DFT results

Formula	Space group	Method	⟨q_Bader⟩(Na) [e]	⟨q_Bader⟩(Pa) [e]	⟨q_Bader⟩(U) [e]	⟨q_Bader⟩(N) [e]
U2PaNa3N6	C2/m	r²SCAN	0.84	2.50	2.35	-1.62